Computed values

r²SCAN gives the recoil ejection of Ti from the surface of pristine TiN(100) after an uptake of 8.4 O atoms nm⁻² (kick along the outward normal to the Ti atom, which has 1 Ti-N and 4 Ti-O bonds to the surface and lies 0.25 Å below the highest atom, 0.71 nm² cell at 0 K) a Ti–N bond length to the surface before the recoil of 1.92 Å, a mean length of its Ti-O bonds to the surface before the kick of 1.94 Å, a QTAIM charge of the kicked Ti atom prior to the kick of 2.17 e, an average QTAIM charge of the N atoms directly bonded to it before the impulse of -1.44 e and an average QTAIM charge of the O atoms directly bonded to it before the impulse of -1.06 e.